Computed values

We ran DD-r²SCAN on a zinc–oxygen divacancy in monoclinic Ga1 In1 O4 Zn1 [P2/m] (with its cations ordered, on the O site with 2 Ga + 2 Zn neighbours at a mean 1.99 Å, net spin 0 μB at charge +2 and 1 μB at charge +1, in a metastable form at charge +1) (remark: one charge is never the lowest (negative U)) and found that its transition level ε(+2/+1) measured from the VBM is 3.54 eV and its transition level ε(+2/+1) measured down from the CBM is 0.54 eV.

We ran r²SCAN+rVV10 + spin-orbit coupling on Sn at the Se site of monolayer SnSe in its puckered, phosphorene-type phase (free-standing) (remark: one charge is never the lowest in HSE06 (negative U); an unsure charge correction; such values missed their lab check) and found that its transition level ε(+2/+1) measured from the VBM is 0.03 eV, its transition level ε(+2/+1) measured down from the CBM is 1.27 eV and its defect level ε(+2/+1) with respect to the vacuum level is -4.62 eV.

We ran DFT-HSE06 on Cr on Al's site in MgAl2O4 spinel [Fd-3m] (remark: less sure for a partly filled d or f shell; the host's gap may be too narrow; this method missed its lab check) and found that its transition level ε(+1/0) measured from the VBM is 1.48 eV, its transition level ε(+1/0) measured down from the CBM is 5.70 eV, its transition level ε(0/-1) measured from the VBM is 6.04 eV and its transition level ε(0/-1) measured down from the CBM is 1.14 eV.

When interstitial Al in cubic ZnTe is calculated with DFT-HSE06 (remark: a lower state may be missing; the guest may have taken a host atom's site; spin-orbit coupling matters here, and is left out; this method missed its lab check), the transition level ε(+2/+1) measured from the VBM is 0.66 eV and the transition level ε(+2/+1) measured down from the CBM is 1.66 eV.

We ran DFT-r2SCAN on a missing N atom in beta-Si3N4 (in its lowest form at each charge) (remark: its two charges lie on unlike sites or axes; not checked against measurements) and found that its transition level ε(0/-1) measured from the VBM is 2.46 eV, its pressure coefficient of the (0/-1) charge transition level with respect to the valence band edge is -4 meV/GPa and its ∂(E_CBM − ε(0/-1))/∂P is 19 meV/GPa.

When interstitial H in 2H-WSe2 is calculated with G0W0@r²SCAN + r²SCAN+rVV10 relaxation energies (remark: not converged with the cell's size; not checked against measurements), the transition level ε(+1/0) measured from the VBM is 1.17 eV.

We ran DFT-HSE06 on interstitial As in α-GaN (remark: a lower state may be missing; the host's gap may be too narrow; this method missed its lab check) and found that its transition level ε(+3/+1) measured from the VBM is 1.33 eV, its transition level ε(+3/+1) measured down from the CBM is 1.89 eV, its transition level ε(+1/0) measured from the VBM is 1.93 eV, its transition level ε(+1/0) measured down from the CBM is 1.29 eV, its transition level ε(0/-1) measured from the VBM is 2.75 eV and its transition level ε(0/-1) measured down from the CBM is 0.47 eV.

When N2 substituting for Se in freestanding monolayer 2H-MoSe2 is calculated with DFT-HSE06 (remark: the same atoms are lower as another defect; such values missed their lab check), the transition level ε(+1/0) measured from the VBM is 0.37 eV, the transition level ε(+1/0) measured down from the CBM is 1.60 eV, the defect level ε(+1/0) with respect to the vacuum level is -5.35 eV, the transition level ε(0/-1) measured from the VBM is 1.66 eV, the transition level ε(0/-1) measured down from the CBM is 0.31 eV and the defect level ε(0/-1) with respect to the vacuum level is -4.06 eV.

We ran HISS on W on Ga's site in zinc-blende GaP [F-43m] (net spin 2 μB at charge +1 and 1 μB at charge 0) (remark: this method missed its lab check) and found that its transition level ε(+1/0) measured from the VBM is 1.26 eV and its transition level ε(+1/0) measured down from the CBM is 1.28 eV.

When a native O interstitial next to As incorporated on the Si sublattice in α-quartz SiO2 [P3_221] (in its lowest form at each charge) is calculated with DFT-r2SCAN (remark: not checked against measurements), the transition level ε(0/-1) measured from the VBM is 2.12 eV, the pressure coefficient of the (0/-1) charge transition level with respect to the valence band edge is 103 meV/GPa and the ∂(E_CBM − ε(0/-1))/∂P is -10 meV/GPa.

We ran DFT-HSE06 on interstitial B in wurtzite AlN [P6_3mc] (remark: a lower state may be missing; the host's gap may be too narrow; this method missed its lab check) and found that its transition level ε(+3/+2) measured from the VBM is 2.30 eV, its transition level ε(+3/+2) measured down from the CBM is 3.29 eV, its transition level ε(+2/+1) measured from the VBM is 2.63 eV, its transition level ε(+2/+1) measured down from the CBM is 2.96 eV, its transition level ε(+1/0) measured from the VBM is 3.98 eV and its transition level ε(+1/0) measured down from the CBM is 1.62 eV.

We ran DFT-r2SCAN on one N atom replacing one O atom in amorphous In-Zn oxide (In:Zn atomic ratio 1:2) (at an O site originally bonded to Zn at 1.96 Å, In at 2.22 Å, In at 2.23 Å, In at 2.26 Å) (remark: a learned potential made the glass; not checked against measurements, and a related check on crystals missed; one site in one model) and found that its transition level ε(+1/-1) measured from the VBM is 0.23 eV.

When Zr on Al's site in α-Al2O3 [R-3c] (in its lowest form at each charge) is calculated with DFT-HSE06 (remark: not checked against measurements), the transition level ε(+1/0) measured from the VBM is 6.15 eV, the pressure coefficient of the (+1/0) charge transition level with respect to the valence band edge is 10 meV/GPa and the ∂(E_CBM − ε(+1/0))/∂P is 41 meV/GPa.

When Ag_Sn point defect in suspended monolayer 1T-SnS2 is calculated with DFT-HSE06 (remark: the same atoms are lower as another defect; such values missed their lab check), the transition level ε(+1/0) measured from the VBM is 0.93 eV, the transition level ε(+1/0) measured down from the CBM is 1.60 eV and the defect level ε(+1/0) with respect to the vacuum level is -6.52 eV.

We ran G0W0@r²SCAN + r²SCAN relaxation energies on Si incorporated on the O sublattice in polar orthorhombic ZrO2 (on the 4a site with 3 Zr + 1 O neighbours at a mean 2.23 Å) (remark: a charge may not be stable; the host's gap may be too narrow; not converged with the cell's size; not checked against measurements) and found that its transition level ε(+2/+1) measured from the VBM is 3.96 eV and its transition level ε(+1/0) measured from the VBM is 3.88 eV.

We ran r²SCAN+rVV10 on a vacancy of Sn in free-standing monolayer SnS (puckered) (remark: one charge is never the lowest in HSE06 (negative U); such values missed their lab check) and found that its transition level ε(+1/0) measured from the VBM is -0.12 eV, its transition level ε(+1/0) measured down from the CBM is 1.99 eV, its defect level ε(+1/0) with respect to the vacuum level is -5.07 eV, its transition level ε(0/-1) measured from the VBM is 0.84 eV, its transition level ε(0/-1) measured down from the CBM is 1.03 eV and its defect level ε(0/-1) with respect to the vacuum level is -4.12 eV.